DFT results

Q: What does r²SCAN+rVV10 give for Pnma TiB(001) on F-43m ThNiSn(110)?
A: The shortest distance across the interface is 2.13 Å and the interface dipole is 0.23 eV.

Q: What does r²SCAN+rVV10 give for Pm-3m YPt3(110) on F-43m InSb(110)?
A: The shortest distance across the interface is 2.54 Å and the interface dipole is 0.56 eV.

Q: What does r²SCAN+rVV10 with HSE06 band edges give for the Fd-3m LaRu₂(110)/Pnma YF₃(010) interface (remark: this method failed a lab check: a barrier's change between two metals on one substrate)?
A: The Schottky barrier Φn is 2.95 eV and the Schottky barrier Φp is 7.36 eV.

Task: estimate the r²SCAN with HSE06 band edges result for the PdSb₂/β-Ga₂O₃(001) metal-semiconductor junction (remark: this method failed its lab check).
Answer: Schottky barrier Φn 1.22 eV and Schottky barrier Φp 2.96 eV

Task: estimate the HSE06 hybrid DFT result for interstitial H at the Ag(110)/GaAs(110) interface (2D concentration of 2.2×10¹⁴ atoms per cm²) (remark: another sort of site lies lower; a coarse k-mesh; an idealized interface; the same calculation in r2SCAN failed its lab check on Si and Ge).
Answer: ΔΦBn (doped − undoped) 0.14 eV

Task: estimate the r²SCAN+rVV10 result for C2/m Ni₃Sn₄(001) on a Fm-3m CsH(100) substrate.
Answer: shortest distance across the interface 1.54 Å and interface dipole 3.11 eV

Q: What does r2SCAN meta-GGA give for crystalline AgIr on amorphous ZrO2 with 7 O/nm² between them (remark: a learned potential made the glass; this method failed its lab check)?
A: The effective metal work function is 5.908 eV.

Task: estimate the r²SCAN+rVV10 result for P3₁12 V₆C₅(0001) on a Fm-3m Ag(111) substrate.
Answer: separation work 2.87 J m⁻², shortest distance across the interface 2.21 Å and CPD 1.01 eV

Task: estimate the r²SCAN+rVV10 with HSE06 band edges result for P4₁2₁2 TeO₂(110)/I4/mmm Ca₄P₂O(101).
Answer: valence band step from Ca₄P₂O to TeO₂ -1.94 eV and conduction band step from Ca₄P₂O to TeO₂ 0.14 eV

Task: estimate the r²SCAN+rVV10 result for Fm-3m Pd(111) on R-3 ZnTiO3(10-14) (remark: this method failed a lab check: work of separation).
Answer: separation work 1.36 J m⁻²

Q: What does r²SCAN+rVV10 give for Pbcn Mo₂C(010) on a Pmc2₁ AlInN₂(010) [wurtzite (10-10)] substrate?
A: The shortest distance across the interface is 1.95 Å and the interface dipole is 0.58 eV.

Q: What does r²SCAN+rVV10 give for bilayer CrAgP2S6?
A: The normal stiffness Kn is 47.4 GPa/nm, the interlayer sliding stiffness is 11.9 GPa/nm and the van der Waals gap (nucleus to nucleus) is 2.844 Å.